DFT results

Cu3Mg on amorphous ZrO2 by DFT-r2SCAN (remark: a learned potential made the glass) → vacuum work function of the electrode cleaved from the insulator 3.58 eV, ideal work of separation with unrelaxed surfaces 2.13 J/m^2
FeSi3 on amorphous Al2O3 by DFT-r2SCAN (remark: a learned potential made the glass) → vacuum work function of the electrode cleaved from the insulator 4.68 eV, ideal work of separation with unrelaxed surfaces 1.23 J/m^2
Mo3Ir on amorphous HfO2 by DFT-r2SCAN (remark: a learned potential made the glass) → vacuum work function of the electrode cleaved from the insulator 4.12 eV, ideal work of separation with unrelaxed surfaces 2.73 J/m^2
Ir<sub>3</sub>Ag on an a-Al<sub>2</sub>O<sub>3</sub> substrate by DFT-r2SCAN (remark: a learned potential made the glass) → vacuum work function of the electrode cleaved from the insulator 4.33 eV, ideal work of separation with unrelaxed surfaces 1.09 J/m^2
BeTi on an a-HfSiO<sub>4</sub> substrate by DFT-r2SCAN (remark: a learned potential made the glass) → vacuum work function of the electrode cleaved from the insulator 3.48 eV, ideal work of separation with unrelaxed surfaces 3.00 J/m^2
ReSi<sub>3</sub> on an a-HfO<sub>2</sub> substrate by DFT-r2SCAN (remark: a learned potential made the glass) → vacuum work function of the electrode cleaved from the insulator 4.71 eV, ideal work of separation with unrelaxed surfaces 1.89 J/m^2
BiTi on an a-ZrO<sub>2</sub> substrate by DFT-r2SCAN (remark: a learned potential made the glass) → vacuum work function of the electrode cleaved from the insulator 3.77 eV, ideal work of separation with unrelaxed surfaces 1.22 J/m^2
NiOs on an a-Al<sub>2</sub>O<sub>3</sub> substrate by DFT-r2SCAN (remark: a learned potential made the glass) → vacuum work function of the electrode cleaved from the insulator 4.59 eV, ideal work of separation with unrelaxed surfaces 1.63 J/m^2
Ag3Pt on amorphous ZrO2 by DFT-r2SCAN (remark: a learned potential made the glass) → vacuum work function of the electrode cleaved from the insulator 4.33 eV, ideal work of separation with unrelaxed surfaces 0.663 J/m^2
NiTa on an a-Al<sub>2</sub>O<sub>3</sub> substrate by DFT-r2SCAN (remark: a learned potential made the glass) → vacuum work function of the electrode cleaved from the insulator 4.13 eV, ideal work of separation with unrelaxed surfaces 2.33 J/m^2
Sc<sub>3</sub>Mg on an a-ZrO<sub>2</sub> substrate by DFT-r2SCAN (remark: a learned potential made the glass) → vacuum work function of the electrode cleaved from the insulator 3.21 eV, ideal work of separation with unrelaxed surfaces 4.27 J/m^2
Al<sub>3</sub>Nb on an a-ZrO<sub>2</sub> substrate by DFT-r2SCAN (remark: a learned potential made the glass) → vacuum work function of the electrode cleaved from the insulator 4.20 eV, ideal work of separation with unrelaxed surfaces 1.96 J/m^2
Ti<sub>3</sub>Ru on an a-HfO<sub>2</sub> substrate by DFT-r2SCAN (remark: a learned potential made the glass) → vacuum work function of the electrode cleaved from the insulator 3.52 eV, ideal work of separation with unrelaxed surfaces 3.78 J/m^2
V<sub>3</sub>Hf on an a-ZrO<sub>2</sub> substrate by DFT-r2SCAN (remark: a learned potential made the glass) → vacuum work function of the electrode cleaved from the insulator 3.78 eV, ideal work of separation with unrelaxed surfaces 4.23 J/m^2
NbTi on an a-HfSiO<sub>4</sub> substrate by DFT-r2SCAN (remark: a learned potential made the glass) → vacuum work function of the electrode cleaved from the insulator 3.53 eV, ideal work of separation with unrelaxed surfaces 3.17 J/m^2
Al<sub>3</sub>Lu on an a-ZrO<sub>2</sub> substrate by DFT-r2SCAN (remark: a learned potential made the glass) → vacuum work function of the electrode cleaved from the insulator 3.64 eV, ideal work of separation with unrelaxed surfaces 2.30 J/m^2